{"compound": "adsorbate-free rutile-type TiO2(110)", "system": "ordered monolayer of the carboxylic acid C13H23F3O2 (R-COOH → RCOO* + H*, R = 12,12,12-trifluorododecyl, H* on a surface anion), molecules packed at 2.61 per nm², 1 to a cell", "method": "r2SCAN+rVV10 on rev-vdW-DF2 geometries", "remark": "this kind of calculation missed its lab check; sensitive to the slab's thickness; such changes were mostly too negative", "WF shift vs. uncoated substrate (flat-band vacuum-level step) [eV]": -0.37}
{"compound": "bare monoclinic ZrO2(001) substrate", "system": "ordered monolayer of the thiol C8H18S (R-SH → RS* + H*, R = octyl, H* on a surface anion), molecules packed at 2.48 per nm², 2 to a cell", "method": "rev-vdW-DF2", "remark": "this kind of calculation missed its lab check; such changes were mostly too negative; the surface may rebuild to a lower form; includes a rearrangement of the surface", "WF shift vs. uncoated substrate (flat-band vacuum-level step) [eV]": -0.68}